DFT results

Ga2SiTe in I-42d by r2SCAN+rVV10 → density ρ 4.80 g/cm^3, decomposition energy (negative if stable) 28 meV atom⁻¹, cohesion energy 3.52 eV per atom
Rh3Fe4Zn4SbO16 in C2/m by HSE06 → density ρ 6.28 g/cm^3, decomposition energy (negative if stable) 27 meV atom⁻¹